- amorphous SiOCN with 11% H (modelled as Si40O40N18C10H14), reaction Si-O + NH3 → Si-NH2 + H-O of one molecule with one Si-O bond, at one 1.62 Å bond picked as typical, with the attacked Si bonded to 3 O and 1 N, and the leaving O to 2 Si at an angle of 120° to the bond: r2SCAN+rVV10 (remark: the glass is a bond-switching model) calculated gap of the cell at Γ (before the molecule comes) 4.89 eV, calculated gap of the cell at Γ (with the molecule beside it, before it reacts) 4.83 eV